Within r2SCAN+rVV10, NH$_2$ at the mono-Cl-terminated Si(111) surface, one Cl per topmost Si (molecular adsorbate, areal density 0.87 nm⁻²) (remark: distant slab atoms move, so it may depend on the cell's size; at best metastable, as a reacted form is lower in r2SCAN+rVV10) is found to have an adsorption-induced change in vacuum level, ΔE$_{vac}$ of -0.32 eV and an adsorbate spin magnetic moment from Hirshfeld partitioning (absolute value) of 0.11 Bohr magnetons.